Computed values

the reaction hfac* + CH3OH* → Hhfac* + CH3O* on Ir(100), Hhfac: hexafluoroacetylacetone (enol), hfac: hexafluoroacetylacetonate | harmonic transition-state theory on r²SCAN+rVV10//rev-vdW-DF2 (remark: the same calculation in rev-vdW-DF2 missed its lab check on barriers) | log10 of the forward rate constant in s⁻¹ (200 °C, per site at unit coverages) 8.7 | log10 of the forward rate constant in s⁻¹ (300 °C, per site at unit coverages) 9.1 | log10 of the forward rate constant in s⁻¹ (400 °C, per site at unit coverages) 9.5 | log10 of the backward rate constant in s⁻¹ (300 °C, per site at unit coverages) 6.8
wurtzite CdS, substitutional Pd impurity at the Cd site ($\mathrm{Pd_{Cd}}$) | DD-RSH-CAM | highest stable charge 1 e | lowest stable charge -1 e
h-BN (P63/mmc), Mg on B's site next to O on N's site, at the measured lattice, charge 0, atom: Mg with 3 N at 1.88 to 2.18 Å and 1 O at 1.92 Å, part of the defect | r2SCAN meta-GGA | Bader charge of Mg (ground state) 1.62 e
uncoated rutile-phase TiO$_2$(110), ordered monolayer of the thiol C11H24S (R-SH → RS* + H*, R = undecyl, H* on a surface anion) | optB88-vdW on rev-vdW-DF2 geometries (remark: not checked against measurements; sensitive to the slab's thickness; a small difference, which magnifies errors; at one density or more, protons moved, so the layer isn't quite the equation's product) | reaction energy per added molecule (on going from 2.61 to 3.49 per nm², negative if favourable) -2.0 eV
zero-bias MIM junction of FE Hf$_{0.5}$Zr$_{0.5}$O$_2$(001) (Pca2_1) with W(110) on both sides, 8 cation planes thick, ordered alloy, bcc W strained to fit the film, abrupt single-domain model, polarization counted from cubic fluorite, with Pt in place of the metal of the electrode's first plane at its top interface, polarized away from the top interface, at the interface that the polarization points toward | r²SCAN+rVV10 (remark: not checked against measurements; an electrode reconstructed) | areal density of contacts from the film's Hf to the electrode's W 13.9 per nm² | shortest length of contacts from the film's Hf to the electrode's W 2.87 Å | mean length of contacts from the film's Hf to the electrode's W 3.26 Å
monoclinic HfO$_2$($\bar{1}$11) hydroxylated to 2.3 terminal OH/nm² and 2.3 bridging OH/nm², reaction O-H* + SnBr4 → O-SnBr3* + HBr (first ligand exchange), cell area 1.31 nm² | RPBE//r²SCAN+rVV10 (remark: r2SCAN+rVV10 missed its lab check on barriers; a lower path may exist) | activation barrier (largest rise from a minimum to a saddle) 1.36 eV | transition-state energy (relative to the separated reactants) 1.44 eV | reverse barrier (from an intermediate) 0.89 eV | overall barrier (largest rise from any state to a later one, desorption included) 1.44 eV
non-crystalline Ga-Zn oxide of metal composition Ga:Zn = 2:1, Ga atom (with a share of the trapped electrons; neighbours O at 1.90, 1.92 and 1.97 Å; nearest metal Ga at 2.52 Å; 4.04 Å from the defect) at interstitial H (charge -1; as a hydroxyl; nearest metals Zn at 2.3 Å, Ga at 2.5 Å, Ga at 3.1 Å, Zn at 3.4 Å and Ga at 3.4 Å) | LAK on r²SCAN geometries (remark: such values missed their lab check; a learned potential made the glass; metals trap two of the electrons; the sign means little, as η is near 1) | quadrupole coupling C_Q of ⁷¹Ga 32.2 MHz | field-gradient asymmetry η 0.96
one N atom on free-standing monolayer h-BN with a six-atom hole (one ring) whose 6 rim atoms each carry one H | HSE06-D3(BJ) on r²SCAN+rVV10 geometries (remark: r2SCAN+rVV10 missed the one such barrier measured; changing places with one of the sheet's atoms may be far easier; partly strain, at r2SCAN+rVV10's lattice constant) | energy relative to the free atom (at the transition state for passing through) 0.73 eV | energy relative to ½ N2 (at the transition state for passing through) 5.60 eV | energy relative to an adatom on the pristine sheet (at the transition state for passing through) 0.93 eV
hexagonal 4H-SiC(0001) with one OH per top-layer Si, ordered monolayer of the silanetriol C12H25F3O3Si (O-H* + R-Si(OH)3 → O-Si(OH)2R* + H2O, R = 12,12,12-trifluorododecyl), coverage 4.07 molecules nm⁻², 1 per surface cell | BEEF-vdW on rev-vdW-DF2 geometries (remark: not checked against measurements; on the hexagonally stacked one of this polytype's two terraces; the silanes aren't cross-linked) | reaction energy per molecule (from the uncoated surface and the gas, negative if favourable) -0.76 eV
RuAl (Pm$\bar{3}$m), randomly placed interstitial B atoms, 6.1 defects per 100 lattice sites | GGA-PBEsol | density of states at the Fermi level 0.61 states/(eV atom)
unmodified GaN (10$\bar{1}$0) surface, ordered monolayer of the carboxylic acid C13H26O2 (R-COOH → RCOO* + H*, R = dodecyl, H* on a surface anion), coverage 3.04 molecules nm⁻², 1 per surface cell | rev-vdW-DF2 (remark: this kind of calculation missed its lab check; such changes were mostly too negative) | change in work function on coating (the step in the vacuum level, with no band bending) -1.27 eV
H-terminated Si$_{0.5}$Ge$_{0.5}$(100)-(2×1) (one H per dimer atom), surface Ge atom (bonded to 2 H and 2 Si; 0.1 Å above the adsorbate-free surface's top heavy atom) beside intact adsorbed NH, surface concentration Γ = 0.82 nm⁻² | HSE06 ΔSCF on r²SCAN+rVV10 geometries (remark: one random arrangement of the alloy; a 3p hole stands in for the 3d one; at best metastable, as a reacted form is lower; a bond of the surface opens) | core-level Ge 3d5/2 binding energy (from the vacuum level of the adsorbate-free surface, calibrated to one measured line) 34.12 eV | core-level Ge 3d5/2 binding-energy shift (relative to the substrate's own line) 0.44 eV
Ag at the Σ3 (110) twist grain boundary in bcc Mo, substituting for Mo, 1.19 solute atoms per nm² | LAK + Landauer transport (remark: the same calculation in r2SCAN missed its lab check on pure metals' clean boundaries; may not be converged) | specific resistance added to the clean boundary's 0.094 fΩ m² | specific resistance 0.886 fΩ m² | mean electron reflection probability 49.6 % | Landauer conductance per area 0.5601 ×10¹⁵ S/m²
rhombohedral LaAlO3 (R-3c), N on O's site next to a vacancy of O, charge +3, atom: N with 1 O at 1.64 Å, 2 Al at 1.87 to 2.21 Å and 4 La at 2.61 to 3.00 Å, part of the defect | PBEsol ΔSCF on r²SCAN geometries (remark: such values missed their lab check) | core-level N 1s binding-energy shift (relative to N on O's site at charge -1) 3.55 eV
m-ZrO$_2$, substitutional Sn impurity at the Zr site ($\mathrm{Sn_{Zr}}$), μ$_{tot}$(q = 0) = 0 μB, μ$_{tot}$(q = -1) = 1 μB | r²SCAN + one-dimensional multiphonon theory with HSE06 coupling (remark: one charge is never the lowest (negative U); from an extrapolated curve; such values missed their lab check badly, and real capture can be far faster) | direct multiphonon capture cross-section at 300 K (electron capture at charge 0) 4.3e-15 cm²
reaction SiH3CH3* → CH3* + SiH3* on Si-terminated NbSi2(10-12) precovered with 7.8 CH3 per nm², supercell area of 1.53 nm² | harmonic transition-state theory on RPBE//rev-vdW-DF2 (remark: the barrier may be far too high, as the path may not begin at the reactant's lowest pose; the surface itself rearranges; the layer rearranges into a higher form than its reference, and a lower one may exist; may include a further rebuilding of the surface; only an estimate, as no saddle converged) | log10 of the reaction probability per collision from the gas (300 °C, if the layer doesn't block it) -26.5
Ge, substitutional W impurity ($\mathrm{W_{Ge}}$), at the measured lattice, charge -1, spin 1/2, about D2d symmetry, nucleus: Ge with 4 Ge at 2.45 Å, 4.01 Å from the atom with the most spin, mean of 4 alike | r²SCAN on HSE06 geometries (remark: the isotropic part lacks core polarization) | isotropic ⁷³Ge hyperfine coupling a -19.3 MHz | axial ⁷³Ge hyperfine coupling b (A∥ = a + 2b) -1.07 MHz
gaseous GaCl2(NiPr2)⁺, doublet, cation of: dichloro(diisopropylamido)gallium | ωB97X-D3(BJ) (remark: the ion is at best metastable) | zero-point energy 5.387 eV
gas-phase oxidative addition of PH$_3$ to the cyclooctadiene complex Pt(CH$_3$)$_2$(cod), yielding PtH(CH$_3$)$_2$(PH$_2$)(cod), cod: 1,5-cyclooctadiene | ωB97X-D3(BJ) (remark: a species has a lower, rearranged form; the path may end in a higher isomer of the product) | reaction entropy at 298 K and 1 bar -164.8 J/(mol K) | zero-point contribution to the reaction enthalpy 15.6 kJ/mol
non-crystalline In-Ga oxide of metal composition In:Ga = 1:1, O atom (bonded to 2 In and 1 Ga; to 3 In and 1 Ga without the defect; 1.94 Å from the defect) at an O vacancy (charge +2; the missing O was bonded to 2 In and 1 Ga; nearest metals In at 2.1 Å, In at 2.7 Å, Ga at 3.0 Å, Ga at 3.0 Å and Ga at 3.2 Å) | r2SCAN meta-GGA (remark: not checked against measurements; a learned potential made the glass; includes a lasting rearrangement of the glass; without the cell's charged background, about 0.2 eV higher per unit of positive charge; with the core hole its sign may differ) | initial-state O 1s binding-energy shift (relative to its element's mean in the defect-free film) -0.13 eV | initial-state O 1s binding-energy shift (relative to the same atom without the defect) -0.16 eV
missing oxygen atom in amorphous In-Ga-Zn oxide with In, Ga and Zn in the atomic ratio 1:1:4, 156-atom supercell, sample 4 | HSE06 (relaxed in HSE06) (remark: a learned potential made the glass; not checked against measurements; corrected for the glass's own relaxation) | long-range migration barrier from the deepest site (charge +2) 1.45 eV
a free-standing (100) film of 6 cation layers cut from antipolar orthorhombic (Pbca) Hf0.5Zr0.5O2, indexed on a 10.0 × 5.2 × 5.1 Å cell, Hf and Zr in alternate planes, with 1 NH3 taken up on each face per 27 Å² cell | r²SCAN+rVV10 (remark: not checked against measurements; the bare film is only metastable) | energy change from the bare film (per NH3 taken up, negative if favorable) -1.669 eV
C (Fd-3m), Be on C's site next to S on C's site, in its lowest form at each charge | HSE06 hybrid DFT | change in formation energy at a hydrostatic volume change of -1.5% (charge -1, Fermi level at the valence band top) 490 meV | change in formation energy at a hydrostatic volume change of +1.5% (charge -1, Fermi level at the valence band top) -484 meV | change in formation energy at -2% biaxial strain in the (001) plane in the most favourable orientation (charge -1, Fermi level at the valence band top) 860 meV | change in formation energy at +2% biaxial strain in the (001) plane in the most favourable orientation (charge -1, Fermi level at the valence band top) -1681 meV | change in formation energy at -1% strain under uniaxial stress along [110] in the most favourable orientation (charge -1, Fermi level at the valence band top) 172 meV | change in formation energy at +1% strain under uniaxial stress along [110] in the most favourable orientation (charge -1, Fermi level at the valence band top) -551 meV
rhombohedral Bi$_2$Se$_3$ (R$\bar{3}$m), F at an interstitial site ($\mathrm{F_{i}}$) | DD-RSH-CAM (remark: a lower state may be missing; this method missed its lab check) | highest stable charge 1 e | lowest stable charge -1 e
α-Al$_2$O$_3$(0001) (hydroxylated, bridging OH: 15.3 nm⁻²), band of the C-O stretch of CO bonded to Ru (the higher in wavenumber of 2 such; one mode per cell) at the reacting site after the step Ru(chd)(CO)3 → Ru(chd)(CO)2* + CO (chd = 1,3-cyclohexadiene), 1.4 nm² surface cell | GGA-PBEsol (remark: not checked against measurements; the product may have lower forms) | infrared intensity (per cell, field normal to the surface) 5.9 km/mol
β-Si$_3$N$_4$, substitutional Bi impurity at the Si site ($\mathrm{Bi_{Si}}$), charge -2, spin 1/2, about Cs symmetry, nucleus: N with 3 Si at 1.74 to 1.75 Å, 3.3 Å from the atom with the most spin, mean of 2 alike | r²SCAN on HSE06 geometries | quadrupole coupling eQVzz/h of ¹⁴N -2.36 MHz | net spin on the atom (in its Voronoi cell) 0.025 electrons
bare tetragonal SrTiO3(001), SrO-ended, ordered monolayer of the thiol C10H5F17S (R-SH → RS* + H*, R = 1H,1H,2H,2H-perfluorodecyl, H* on a surface anion), coverage 1.65 molecules nm⁻², 1 per surface cell | optB88-vdW on rev-vdW-DF2 geometries (remark: not checked against measurements) | reaction energy per molecule (from the uncoated surface and the gas, negative if favourable) -2.82 eV
initially bare GaAs(110), after adsorbing 1.5 F per nm², 1.35 nm² cell | r²SCAN+rVV10 (remark: a rebuilt layer, which a real surface needn't reach; this method missed its lab check on level shifts) | highest occupied level of the slab's upper half (relative to vacuum) -5.47 eV | lowest unoccupied level of the slab's upper half (relative to vacuum) -4.32 eV
CuAu-ordered Ga$_{0.5}$Al$_{0.5}$As (P$\bar{4}$m2), substitutional Fe impurity at the Al site ($\mathrm{Fe_{Al}}$), atomically ordered alloy | HSE06 hybrid DFT (remark: unreliable, as a larger cell changes the relaxation energy greatly; this method missed its lab check on levels) | relaxation energy (electron capture at charge 0) 0.11 eV
clean (111) facet of bixbyite-structured In$_2$O$_3$, surface In atom (bonded to 4 O, and to Cl of the adsorbate; 0.8 Å below the adsorbate-free surface's top heavy atom) beside reacted TiCl4 (split into Cl3Ti (on In and O) and Cl (on In)), surface concentration Γ = 0.56 nm⁻² | r²SCAN on r²SCAN+rVV10 geometries (remark: other products may be lower) | Bader charge of In (ground state) 1.88 e | Bader charge of In (with the core hole, counting its charge) 2.29 e
non-crystalline In-Zn oxide of metal composition In:Zn = 1:3, O atom (bonded to 2 In and 2 Zn at 1.99 to 2.27 Å), pristine, quenched model 6 | r²SCAN with semicore states (remark: such values missed their lab check; a learned potential made the glass) | quadrupole coupling C_Q of ¹⁷O 2.43 MHz
MgF$_2$(110) surface, reaction Mg(NMe3)* + 2 F* → Mg vacancy + MgF2(NMe3)(g) at a top Mg atom (originally bonded to 5 F), 1.58 nm² supercell | RPBE//r²SCAN+rVV10 (remark: not checked against measurements) | desorption energy of the etch product 3.67 eV